We ran DD-r²SCAN on the N_O–Zn_In complex in bixbyite diindium trioxide in Ia3̄ (lowest formation energy configuration for each q) (remark: not checked against measurements) and found that its relaxation volume (charge +3, Fermi level at the valence band top) is 10.1 Å³ and its relaxation volume (charge +3, Fermi level at the conduction band bottom) is 27.2 Å³. We ran LAK on r²SCAN geometries on an O atom (neighbours Ga at 1.93 Å (which has 5 O), In at 2.16 Å (5 O), In at 2.20 Å (6 O), In at 2.25 Å (5 O); 2.39 Å from the defect) at an O vacancy holding one H (charge +1; as H on metal; the missing O was bonded to 2 In and 2 Ga; nearest metals Ga at 2.0 Å, In at 2.0 Å, In at 2.2 Å, Ga at 2.5 Å and Ga at 3.7 Å) in a-InGaO (In:Ga = 2:1) (remark: such values missed their lab check; a learned potential made the glass) and found that its quadrupole coupling C_Q of ¹⁷O is 3.22 MHz and its field-gradient asymmetry η is 0.86. We ran rev-vdW-DF2 on adsorbed SiH₃Cl on the mixed Co/Si-terminated (100) surface of CoSi with an ethylcyclopentadienyl (EtCp) precoverage of 1.9 per nm² (A = 1.56 nm²) (remark: it may split as it lands) and found that its net Bader charge on the adsorbate is -0.27 e, its work function change on adsorption is 0.14 eV and its highest harmonic wavenumber of the adsorbate is 2133 cm-1. We ran r²SCAN on interstitial C at the Σ5 (210)[001] symmetric tilt grain boundary in fcc Cu (one C atom per 0.14 nm² of GB area, tension normal to the GB at 0 K, lateral lattice parameters fixed, 30-site bicrystal, minimum width 3.6 Å, GB spacing 12 Å) (remark: not checked against measurements; too small to tell from the scatter between runs) and found that its change in the ideal tensile strength from the clean boundary's is 6.0 %.